First-principles data

Q: What does sX-LDA give for Th$_4$N$_2$Bi$_2$SO (C222, #21)?
A: The calculated smallest valence-to-conduction band gap at the same k-point is 0.302 eV and the median energy of optical transitions is 2.613 eV.

Q: What does HSE give for LaCuSe$_2$ (P6$_3$/mmc, #194)?
A: The calculated smallest valence-to-conduction band gap at the same k-point is 3.264 eV and the median energy of optical transitions is 6.284 eV.